Simulation summary

Q: What does DFT-LDA give for a (100)-oriented NiPt2Co surface in I4/mmm, #139 (film thickness 9.4 Å)?
A: The density of states within about 0.2 eV of the Fermi level is 1.510 states/eV per atom, the spin polarisation near the Fermi level is -56.86 % and the largest spin moment on one atom is 1.953 μB.

Q: What does SCAN+rVV10 give for the (001) surface of Mg6Ga5Al in Immm (12.8 Å film)?
A: The density of states within about 0.2 eV of the Fermi level is 0.373 states/eV per atom.

Q: What does r2SCAN meta-GGA give for a (11-20)-oriented AlAu2Ca surface in R-3m, #166 (film thickness 6.7 Å) (remark: doubtful)?
A: The density of states within about 0.2 eV of the Fermi level is 0.386 states/eV per atom.

Task: estimate the HSE06 hybrid DFT result for the (110) surface of Rh2NiGa3 in P4/mmm (8.5 Å film).
Answer: density of states within about 0.2 eV of the Fermi level 0.263 states/eV per atom

Task: estimate the r2SCAN+rVV10 result for the (010) surface of Y2CoMnO6 in P21/c (8.3 Å film).
Answer: density of states within about 0.2 eV of the Fermi level 0.248 states/eV per atom, spin polarisation near the Fermi level -48.20 % and largest spin moment on one atom 3.161 μB

Q: What does HISS give for Mo2C in R-3m, #166?
A: The density of states within about 0.2 eV of the Fermi level is 0.384 states/eV per atom and the mean Fermi velocity is 7.031 10⁵ m/s.

Task: estimate the HSE06 hybrid DFT result for the (100) surface of SrYGa4 in I-4m2 (8.4 Å film).
Answer: density of states within about 0.2 eV of the Fermi level 0.405 states/eV per atom

Q: What does GGA-PBEsol give for a (110)-oriented NiRu4Hf5 surface in P4/mmm, #123 (film thickness 9.0 Å)?
A: The density of states within about 0.2 eV of the Fermi level is 0.731 states/eV per atom.

Q: What does HSE06 hybrid DFT give for a (11-20)-oriented InAuSc surface in P-6m2, #187 (film thickness 7.0 Å)?
A: The density of states within about 0.2 eV of the Fermi level is 0.430 states/eV per atom.

Task: estimate the mBEEF result for a film with its surfaces parallel to the (11-20) planes of ordered YAs0.5Sb0.5 (≈8-Å-thick layer with the outermost Y substituted by La, indices in the ordered crystal's lattice basis).
Answer: density of states within about 0.2 eV of the Fermi level 0.140 states/eV per atom

Task: estimate the mBEEF result for the (100) surface of SrMgPd2Ga in I-4m2 (8.4 Å film) (remark: doubtful).
Answer: density of states within about 0.2 eV of the Fermi level 0.508 states/eV per atom

Task: estimate the GGA-PBEsol result for a (110)-oriented Al4NiPtRu2 surface in P4mm, #99 (film thickness 6.4 Å) (remark: doubtful).
Answer: density of states within about 0.2 eV of the Fermi level 0.529 states/eV per atom

Q: What does HSE06 hybrid DFT give for a (110)-oriented Zn3PtCa surface in Cmcm, #63 (film thickness 5.1 Å) (remark: doubtful)?
A: The density of states within about 0.2 eV of the Fermi level is 0.344 states/eV per atom.

Task: estimate the DFT-LDA result for GaSc3O in Cmcm, #63.
Answer: density of states within about 0.2 eV of the Fermi level 0.756 states/eV per atom

Q: What does optPBE-vdW give for Nb8Mn in I4/mmm?
A: The density of states within about 0.2 eV of the Fermi level is 1.183 states/eV per atom.

Task: estimate the GGA-PBEsol result for Pt4Rh4Ru in I4/mmm, #139.
Answer: density of states within about 0.2 eV of the Fermi level 1.479 states/eV per atom, shear modulus (Hill average) 139.8 GPa, Young's modulus (Hill average) 362.4 GPa, elastic constant C11 493.9 GPa, elastic constant C12 170.5 GPa and elastic constant C13 220.9 GPa

Q: What does r2SCAN meta-GGA give for Cr4AlGeC2 in P-6m2?
A: The density of states within about 0.2 eV of the Fermi level is 0.833 states/eV per atom.

Task: estimate the TM result for a (001)-oriented InAg3 surface in Pmmn, #59 (film thickness 15.3 Å).
Answer: density of states within about 0.2 eV of the Fermi level 0.275 states/eV per atom

Task: estimate the HSE06 hybrid DFT result for the (11-20) surface of HfTi3Bi2P2 in P3m1 (3.7 Å film).
Answer: density of states within about 0.2 eV of the Fermi level 0.417 states/eV per atom

Q: What does HSE12s give for a (10-10)-oriented Sc2SiSe surface in R-3m, #166 (film thickness 10.9 Å)?
A: The density of states within about 0.2 eV of the Fermi level is 0.399 states/eV per atom.

Task: estimate the HSE06 hybrid DFT result for a film with its surfaces parallel to the (11-20) planes of NiSrSi2 (≈10-Å-thick layer with the outermost Ni substituted by Ir, indices in the ordered crystal's lattice basis).
Answer: density of states within about 0.2 eV of the Fermi level 0.336 states/eV per atom

Q: What does r2SCAN meta-GGA give for the (0001) surface of Ta4Nb3 in R-3m (13.2 Å film)?
A: The density of states within about 0.2 eV of the Fermi level is 1.171 states/eV per atom.

Q: What does BLYP give for a (110)-oriented AlZnLa surface in C2/m, #12 (film thickness 3.9 Å)?
A: The density of states within about 0.2 eV of the Fermi level is 1.317 states/eV per atom.

Task: estimate the HSE06 hybrid DFT result for a (100)-oriented Ru4TiGe3 surface in I4/mmm, #139 (film thickness 4.2 Å).
Answer: density of states within about 0.2 eV of the Fermi level 0.372 states/eV per atom

Task: estimate the r2SCAN meta-GGA result for the (110) surface of VCo3Ga2 in P4/mmm (7.6 Å film) (remark: doubtful: the cells may be in different spin or electronic states, so their differences needn't come from the stated change).
Answer: density of states within about 0.2 eV of the Fermi level 0.889 states/eV per atom

Q: What does HSE06 hybrid DFT give for the (001) surface of Ag2Cu3 in I4/mmm (8.7 Å film)?
A: The density of states within about 0.2 eV of the Fermi level is 0.239 states/eV per atom.

Q: What does r2SCAN meta-GGA give for a (110)-oriented In3Hf2Mg surface in P4/mmm, #123 (film thickness 4.4 Å)?
A: The density of states within about 0.2 eV of the Fermi level is 0.975 states/eV per atom.

Task: estimate the r2SCAN+rVV10 result for Au6Ca2Sb in P-3m1, #164.
Answer: density of states within about 0.2 eV of the Fermi level 0.288 states/eV per atom

Task: estimate the v2-sregTM result for a (001)-oriented AgYSi surface in Pnma, #62 (film thickness 11.9 Å).
Answer: density of states within about 0.2 eV of the Fermi level 0.386 states/eV per atom

Q: What does r2SCAN meta-GGA give for a film with its surfaces parallel to the (100) planes of PtIr2Fe (thickness of about 8 Å, with substitution of the outermost Fe by Co)?
A: The density of states within about 0.2 eV of the Fermi level is 0.882 states/eV per atom, the spin polarisation near the Fermi level is -16.72 % and the largest spin moment on one atom is 3.249 μB.

Task: estimate the GGA-PBEsol result for a (110)-oriented TaCs2F2Br4 surface in C2/m, #12 (film thickness 6.1 Å).
Answer: density of states within about 0.2 eV of the Fermi level 0.549 states/eV per atom

Q: What does GGA-PBEsol give for a (110)-oriented Al2CoIr surface in P4/mmm, #123 (film thickness 8.3 Å)?
A: The density of states within about 0.2 eV of the Fermi level is 0.604 states/eV per atom and the largest spin moment on one atom is 0.000 μB.